crystal	symmetry	system	functional	remark	result
bare hexagonal La2O3(0001)	-	surface O atom (bonded to 3 La, and to Si of the adsorbate; 0.5 Å above the adsorbate-free surface's top heavy atom) beside the adsorbed product of the step SiMe3(NMe2) → SiMe3* + NMe2*, coverage 0.83 per nm²	PBEsol ΔSCF on r2SCAN+rVV10 geometries	its lab check passed, but had no case like this; the substrate's O line converged slowly; the product may have lower forms; a little less sure, as it converged slowly	XPS chemical shift of O 1s from the substrate component 1.82 eV
pair of neutral Nb and La atoms in vacuum	-	lowest electronic state found, relative to the separate atoms	scalar-relativistic MP2	not checked against measurements	potential energy of interaction with the atoms 0.8 Å apart 635.2 eV; potential energy of interaction with the atoms 0.9 Å apart 402.4 eV; potential energy of interaction with the atoms 1 Å apart 261.6 eV; potential energy of interaction with the atoms 1.1 Å apart 168.7 eV; potential energy of interaction with the atoms 1.2 Å apart 110.2 eV; potential energy of interaction with the atoms 1.3 Å apart 70.97 eV
amorphous In-Ga-Zn-O (In:Ga:Zn = 4:1:1)	-	O atom (bonded to 1 In and 3 Zn; 2.60 Å from the defect) at interstitial H (charge -1; as H on metal; nearest metals Zn at 1.7 Å, Ga at 1.7 Å, Zn at 2.3 Å, Zn at 2.7 Å and Ga at 3.1 Å)	r²SCAN	such values missed their lab check; a learned potential made the glass; usually not the lowest form at this charge	¹⁷O quadrupole coupling constant (C_Q) 2.15 MHz; quadrupole asymmetry parameter η 0.59
pair of neutral Y and Xe atoms in vacuum	-	lowest electronic state found, the interaction energy over the bare nuclei's repulsion	scalar-relativistic r2SCAN	not checked against measurements	screening function at an interatomic distance of 3.75 Å 2.65e-06
wurtzite AlN	P63mc	Ge on N's site, charge +2, spin 3/2, about C3v symmetry, nucleus: Al with 3 N at 1.84 Å and 1 Ge at 2.40 Å, 2.4 Å from the atom with the most spin, mean of 3 alike	r2SCAN on HSE06 geometries	the isotropic part lacks core polarization	isotropic component of the aluminum-27 hyperfine interaction 16.1 MHz; axial part b of the aluminum-27 hyperfine interaction (A∥ = A_iso + 2b) 6.49 MHz
amorphous HfO2 film on amorphous InGaZn4O7	-	Ga atom (bonded to 5 O at 1.86 to 2.00 Å; 5.9 Å into the amorphous InGaZn4O7 from the interface) in a stack	PBEsol ΔSCF on HSE06 geometries	atoms' shifts narrowly missed their lab check; one small model of the interface	Ga 2p CLS vs. mean BE inside a-InGaZn4O7 -0.04 eV; Ga 2p binding-energy shift in the initial-state approximation, referenced to the mean line inside the amorphous InGaZn4O7 layer -0.08 eV; final-state (relaxation) component of the Ga 2p chemical shift referenced to the mean peak position inside the amorphous InGaZn4O7 0.04 eV
BaPt	P63/mmc	r2SCAN structure	HSE06 + Boltzmann transport with a constant mean free path	not checked against measurements	relative resistivity change in a transverse magnetic field (orbital effect, averaged over three axes, B times mean free path of 100 T nm) 4.5 %; relative resistivity change in a transverse magnetic field (orbital effect, averaged over three axes, B times mean free path of 1000 T nm) 100 %; orbital magnetoresistance with field parallel to current (average of three axes, B times mean free path = 100 T nm) 2.2 %; orbital magnetoresistance with field parallel to current (average of three axes, B times mean free path = 1000 T nm) 32 %
the gas-phase ion-pair formation e⁻ + Ta(NtBu)Cl → Ta(NtBu)⁺ + Cl⁻ + e⁻	-	-	B2GP-PLYP-D3(BJ)//ωB97X-D3(BJ)	not checked against measurements; a ground state's spin is unsure	0 K thermochemical threshold energy 7.78 eV
Lu surface vacancy on CrB-structured LuSi(010) with Lu termination	-	ideal cut, lowest-energy termination	r2SCAN + transition-state theory with r2SCAN vibrations	this method missed its lab check on pure metals' adatoms; uses lower magnetic states in which it wasn't relaxed; this ideal face wouldn't be stable in equilibrium	log10 D of the defect itself, not weighted by its concentration, in cm²/s at 300 °C across [001] -27.8; lg(δD) for surface mass transport, δD in cm³/s, T = 100 °C, across [001], stoichiometric crystal -55.7; lg(δD) for surface mass transport, δD in cm³/s, T = 300 °C, across [001], stoichiometric crystal -39.5; lg(δD) for surface mass transport, δD in cm³/s, T = 400 °C, across [001], stoichiometric crystal -35.0
amorphous Si44O66 (SiOₓ, x = 1.5)	-	reaction Si-O + HF → Si-F + H-O of one molecule with one Si-O bond, at one 1.63 Å bond picked as typical, with the attacked Si bonded to 3 O and 1 Si, and the leaving O to 2 Si at an angle of 137° to the bond, with the molecule beside it, before it reacts	r2SCAN+rVV10	the glass is a bond-switching model	Bader atomic charge Q of the attacked silicon centre 2.34 e; Bader charge on the leaving O atom -1.63 e; Bader effective charge of the F atom originating from the molecule -0.79 e; net atomic charge of the transferred H from Bader analysis 0.75 e
bare Rh(111)	-	C atom (bonded to 2 H, C and S) of intact adsorbed BuSH, coverage 1.01 per nm²	r2SCAN on r2SCAN+rVV10 geometries	at best metastable, as a reacted form is lower	net Bader charge of the carbon atom in the ground state -0.09 e; Bader charge of C with the core hole (hole charge included) -1.06 e; adsorbate Bader electron gain in the core-hole state (overstates charge transfer) 0.71
polar Pca2₁ ZrO2 containing Y on 6.25% of cation sites together with compensating O-site vacancies on 1.56% of O sites	-	stress-free, one quasi-random Zr30Y2O63 cell	r2SCAN+rVV10	-	a-axis length 5.281 Å; b lattice parameter 5.076 Å; c lattice parameter 5.111 Å
InGaZnO4 (R3m) containing 3.1×10²¹ cm⁻³ of Al_Ga defects (25% of Ga sites)	-	crystal with Ga and Zn in separate layers, periodic array of neutral dopants, at the undoped r2SCAN lattice, no spin-orbit coupling	LAK on r2SCAN geometries	not checked against measurements	doping-induced valence band edge shift (aligned at the host cores) -0.011 eV; retained spectral weight at the valence band maximum (VBM) 99 %; Al character of the VBM 0.1 %; ΔE_CBM (doped minus undoped, host cores aligned) 0.121 eV; fraction of spectral weight preserved at the conduction band edge 99 %; Al character at the bottom of the conduction band 2.4 %
appearance of Cl⁺ from gaseous SnClI2 under electron impact (co-products: SnI2 + 2 e⁻)	-	-	PBE0-D3(BJ)//ωB97X-D3(BJ)	not checked against measurements	0 K thermochemical threshold energy 15.14 eV
α-Al2O3	R-3c	C on Al's site next to a vacancy of Al, charge +3, spin 5/2, about C1 symmetry, nucleus: O with 4 Al at 1.86 to 2.07 Å, 2.46 Å from the atom with the most spin	DD-PBE0 on HSE06 geometries	-	isotropic ¹⁷O HFCC -4.42 MHz; anisotropic part b of the ¹⁷O hyperfine interaction (A∥ = a_iso + 2b) -4.42 MHz; ¹⁷O quadrupolar coupling constant CQ -0.71 MHz; ∫(ρ↑ − ρ↓) dV over the atom's Voronoi cell 0.132 electrons
gas-phase reaction SiHBr3 → SiBr2 + HBr	-	-	RPBE//PBE0-D3(BJ)	the same calculation in ωB97M-V missed its lab check on main-group barriers	activation enthalpy at 298 K (one step) 204.0 kJ mol⁻¹
cyclo[CH(O)CH2CH2CHCHCH2CH2CH]* → cyclo[CCH(O)CH2CH2CHCHCH2CH2]* + H* on Ir(111)	-	-	optB88-vdW//rev-vdW-DF2	not checked against measurements	reaction energy with each species adsorbed separately -0.41 eV
Cu(111) without adsorbates	-	one impact of a neutral 15 eV Ar atom, incident along the normal, aimed at a point 0.1 Å from the highest Cu atom, on a line that passes 0.10 Å from Cu at the top and 1.36 Å from Cu 2.1 Å below the top, slab at 0 K, depths below the host's highest atom, negative above it	r2SCAN molecular dynamics	one trajectory, not a mean	potential energy change ΔV at 79.2 fs along the trajectory 6.34 eV; potential energy change ΔV at 98 fs along the trajectory 6.46 eV; potential energy change ΔV at 116.7 fs along the trajectory 7.65 eV; potential energy change ΔV at 157 fs along the trajectory 7.80 eV
gas-phase reaction H2O2 → 2 OH	-	-	r2SCAN-D4//PBE0-D3(BJ)	not checked against measurements	molar reaction enthalpy at 298 K 192.0 kJ mol⁻¹
H at an interstitial site in a-InGaZnO4	-	charge 0, with H bonded to Zn at 1.67 Å, In at 1.91 Å, and 2.31 Å from the nearest O	r²SCAN	a learned potential made the glass	Bader charge on H -0.24 e
(La, P) co-doped anatase TiO2 (1 La_Ti + 1 P_Ti in 8 f.u.)	-	lowest arrangement found, stress-free, space group P1	r2SCAN+rVV10	not checked against measurements; the anatase cell is probably only metastable; the anatase cell is partly reconstructed	average distance from Ti to its bonded neighbors 1.905 Å; minimum Ti bond distance d_min 1.740 Å; effective CN of Ti atoms 5; maximum deviation of titanium from its ideal crystallographic position 0.62 Å; average distance from La to its bonded neighbors 2.429 Å; minimum La bond distance d_min 2.286 Å
amorphous In-Ga-Zn-O (In:Ga:Zn = 1:2:1)	-	O atom (bonded to 3 Ga and 1 Zn; 3.45 Å from the defect) at an O vacancy holding one H (charge -1; as H on metal; the missing O was bonded to 3 Ga; nearest metals Ga at 1.4 Å, Zn at 2.0 Å, Ga at 2.3 Å, Zn at 3.0 Å and Ga at 3.2 Å)	HSE06 on r2SCAN geometries	such values missed their lab check; a learned potential made the glass; metals trap two of the electrons, and in HSE06 such forms are almost never as stable as charge +1; the sign means little, as η is near 1	¹⁷O quadrupole coupling constant (C_Q) -2.28 MHz
RuSi	Pm-3m	F_i center	RPBE	not checked against measurements; a host atom left its site as it relaxed	formation energy relative to the most stable F site in the extreme Ru-rich limit, where a native defect has zero formation energy 2.53 eV; formation energy relative to the most stable F site in the extreme Si-rich limit, where a native defect has zero formation energy 2.74 eV; formation energy relative to the most stable F site, at the midpoint of the chemical potential range 2.12 eV
Nb(cyclo[CCHCHCHCH]) adsorbed on Si-terminated NbSi2(10-12)	-	-	optB88-vdW//rev-vdW-DF2	the same calculation in rev-vdW-DF2 missed its lab check	reaction energy of formation from solid niobium, gaseous CH4 and gaseous H2 3.94 eV